{"compound": "the reaction AlH2(N(CH3)2)* → AlH2* + N(CH3)2* on Al/Sc-terminated Al3Sc(111)", "method": "optB88-vdW//rev-vdW-DF2", "remark": "this method puts whole depositions too far uphill", "energy of reaction with all species adsorbed separately [eV]": 0.31}
{"compound": "InP", "space_group": "F-43m, No. 216", "system": "silicon on the indium sublattice at the In-core 90° Shockley partial dislocation, Burgers vector 1/6⟨112⟩, line along ⟨110⟩, glide plane (111), core structure: glide set, with the double-period reconstruction, one defect per 16.7 Å of line", "method": "r2SCAN", "nearest-neighbor distance of Si in bulk, q = +1 [Å]": 2.31, "Löwdin charge of Si in the bulk, charge state +1 [e]": 0.48}